Computed values

Task: estimate the r2SCAN meta-GGA result for InVO4 [C2/m].
Answer: energy of formation -2.15 eV/atom

Task: estimate the r2SCAN meta-GGA result for V3Ni6ZnGa2 [P-3m1].
Answer: volume 11.8 Å³/atom

Q: What does the learned potential PET-MAD, at its own relaxed structure and not DFT's give for ScGaRhTe5 [C2/m]?
A: The volume in a learned potential, at its own relaxed structure is 28.95 Å³ per atom, the formation energy in a learned potential, at its own relaxed structures is -0.676 eV per atom and the energy above rivals in a learned potential, at its own relaxed structures is 97 meV per atom.

Task: estimate the r2SCAN meta-GGA result for Li2BeO2 [Ibam].
Answer: volume 7.8 Å³/atom